{"formula": "ScNi9Al2", "sg": "P4/mmm", "xc": "r2SCAN + spin-orbit coupling", "MAE per unit volume [MJ/m³]": -0.045, "magnetocrystalline energy [meV per magnetic atom]": -0.0043}